When the third transition state of the In-N cleavage reaction in the aqueous etching of InN by H3PO4 (modeled with the InCl2(H2O)-NHIn(OH)2(H2O) cluster) (3 further explicit waters, etchant at 1 mol/L, a path on which the metal first binds the new group; at this point: In-N breaks, In-O breaks and H transfer) is calculated with B3LYP-D4/C-PCM, the In-N distance (bond to the leaving group) is 2.888 Å and the magnitude of the imaginary frequency is 132 cm-1.